Simulation summary

## TaSeS2 (P21/m, No. 11)
r²SCAN+D4 results
E_form: -0.80 eV/atom

## Cu7Se4 (Cmm2)
r2SCAN meta-GGA results
E_form: -0.11 eV/atom

## ScTl2B (R-3m, No. 166), spin-unpolarized
r2SCAN meta-GGA results
E_form: -0.34 eV/atom

## BaNi9Al10 (P3m1)
r2SCAN meta-GGA results
E_form: -0.59 eV/atom

## CaSc2Te4 (P2/m, No. 10)
r²SCAN+rVV10 results
E_form: -1.56 eV/atom

## In2(CN2)3 (P321)
r2SCAN meta-GGA results
E_form: -0.01 eV/atom

## Cs14O3Te2 (R-3m, No. 166)
r²SCAN+rVV10 results
E_form: -0.98 eV/atom

## K6YZr4Se10 (R3m, No. 160)
r²SCAN+rVV10 results
E_form: -1.57 eV/atom

## HgIn2GaSnP5 (C2)
r²SCAN+rVV10 results
E_form: -0.24 eV/atom

## Pt2HfIn (Fm-3m, No. 225)
DFT (PBEsol) results
E_form: -0.81 eV/atom

## In3AsSe2 (P3m1, No. 156)
r²SCAN+rVV10 results
E_form: -0.53 eV/atom

## NaZr4(CN2)2N4 (P-6m2, No. 187)
r2SCAN meta-GGA results
E_form: -1.06 eV/atom

## CsAs2S3 (Pmmn, No. 59)
r2SCAN meta-GGA results
E_form: -0.59 eV/atom

## CuCdZnTe3 (C2/m, No. 12)
r²SCAN+rVV10 results
E_form: -0.26 eV/atom

## Li3La3W2O12 (Ia-3d, No. 230)
r2SCAN meta-GGA results
E_form: -2.99 eV/atom

## Y2MoO6 (C2)
r²SCAN+U results
E_form: -3.13 eV/atom